First-principles data

| compound | space group | method | a-axis length [Å] | c-axis lattice parameter [Å] | ρ [g cm⁻³] | mean distance to the closest neighbouring atom [Å] |
|---|---|---|---|---|---|---|
| trigonal Y3LaO6 | P3m1, trigonal | DFT-PBEsol | 3.710 | 11.69 | 5.977 | 2.297 |
| rhombohedral RuBiO3 | R3c, rhombohedral | DFT-PBEsol | 5.734 | 12.41 | 10.09 | 2.098 |